First-principles data

1. amorphous In-Ga-Zn oxide (In:Ga:Zn = 2:1:3), O atom (bonded to 2 In and 2 Zn; 3.63 Å from the defect) at an O vacancy holding two H (charge +2; as one H on metal and a hydroxyl; the missing O was bonded to 3 In and 1 Zn; nearest metals In at 2.0 Å, Zn at 2.3 Å, In at 2.4 Å, In at 2.8 Å and Zn at 2.8 Å): LAK on r2SCAN geometries (remark: such values missed their lab check; a learned potential made the glass) quadrupole coupling C_Q of ¹⁷O -2.33 MHz
2. Y<sub>2</sub>Si<sub>2</sub>O<sub>7</sub> (amorphous), one triplet O2 molecule, at one cell's bottleneck, in a ring of 2 Y, 4 Si and 6 O atoms, centred 1.34 Å from the nearest atom of the undisturbed glass, closest contact O to O 2.39 Å: r2SCAN on r2SCAN+rVV10 geometries (remark: not checked against measurements; a learned potential made the glass; bonds of the glass change; the search can miss sites where the gas takes an electron or reacts; a lower path may be missing) barrier to permeation (highest point of the easiest path through the glass, relative to the free gas) 2.66 eV, barrier to diffusion (highest point of the easiest path through the glass, relative to the lowest site) 2.21 eV
3. amorphous indium-gallium oxide (1:5 In:Ga), O atom (bonded to 1 In and 2 Ga; 3.18 Å from the defect) at an O vacancy (charge 0; the missing O was bonded to 1 In and 2 Ga; nearest metals Ga at 1.4 Å, In at 2.0 Å, Ga at 2.7 Å, Ga at 2.9 Å and Ga at 3.3 Å): HSE06 on r2SCAN geometries (remark: such values missed their lab check; a learned potential made the glass) quadrupole coupling C_Q of ¹⁷O 6.24 MHz
4. acetylacetonate complex Rh(acac)3 adsorbed at the Al/Rh-terminated (110) face of RhAl, acac: acetylacetonate: detailed balance with unit sticking on rev-vdW-DF2 (remark: this method missed its lab check on binding energies) log10 of the desorption rate constant in s⁻¹ (200 °C) 5.8, log10 of the desorption rate constant in s⁻¹ (300 °C) 8.8, log10 of the desorption rate constant in s⁻¹ (400 °C) 10.8